Calculated properties

Within r²SCAN, monoclinic Au3In2Sn2 in C2/m is found to have a bulk modulus B of 60 GPa.

Within r²SCAN, Mn2Co3Al in Cmmm is found to have a bulk modulus B of 197 GPa.

Within r2SCAN+rVV10, monoclinic In3GaBi in P2_1/m is found to have a bulk modulus B of 39 GPa.

monoclinic Ba8Ca3 in C2/m was studied in r²SCAN, where its bulk modulus B equals 10 GPa.

rhombohedral CaY2ZrO6 in R3 was studied in r²SCAN, where its bulk modulus B equals 141 GPa.

Within r²SCAN, rhombohedral Sc4MgPdGa2 in R-3m is found to have a bulk modulus B of 83 GPa.

tetragonal Y5PdAl4 in P4/mmm was studied in r²SCAN, where its bulk modulus B equals 71 GPa.

Within r2SCAN+U, tetragonal Sr2CrHfO6 in I4/m is found to have a bulk modulus B of 177 GPa.

Within r²SCAN, orthorhombic Mg3Ga5 in Cmcm is found to have a bulk modulus B of 56 GPa.

monoclinic C4H12N2O10P2V2 in P2_1/c was studied in r2SCAN+U+rVV10, where its bulk modulus B equals 49 GPa.

Within r²SCAN, triclinic RuAs3 in P-1 is found to have a bulk modulus B of 129 GPa.

tetragonal BaCaLa2Co in P4/mmm was studied in r²SCAN, where its bulk modulus B equals 21 GPa.

triclinic C11H8FeN4O7 in P-1 was studied in r2SCAN+rVV10, where its bulk modulus B equals 22 GPa.

Within r²SCAN, tetragonal Ni9Sn2S2 in I-4m2 is found to have a bulk modulus B of 164 GPa.

Within r²SCAN, α-Rh2As is found to have a bulk modulus B of 211 GPa.

Within r²SCAN, orthorhombic Ba2Ir3As4 in Fmmm is found to have a bulk modulus B of 50 GPa.